compound; symmetry; method; remark; energy relative to the P-62m order with 67% unlike pairs [meV/atom]
Ag3Ca3AsP2; P3; rVV10; doubtful: it includes the strain energy of another functional's geometry; 3.247